DFT results

| formula | system | functional | remark | isotropic C-13 hyperfine coupling of the atom with the largest spin density, charge state 0 [MHz] |
|---|---|---|---|---|
| H interstitial near the nitrided SiO₂/4H-SiC interface on the polar (0001) and (000-1) faces | 1.0 Å into the amorphous SiO2 from interface 2, the C face, (000-1), of 4H-SiC against nitrided SiO2, bonded to 1 O at charge +1, bonded to 1 O at charge -1 | HSE06 | one site in one model; the H stays a proton, with its electrons on the stack's own atoms; this method missed its lab check | 117.2 |